Zn3CdP8 (space group No. 21) | HSE03 (remark: doubtful: it includes the strain energy of another functional's geometry) | energy of mixing from CdP2 and ZnP2 in the I4122 structure 4.158 meV/atom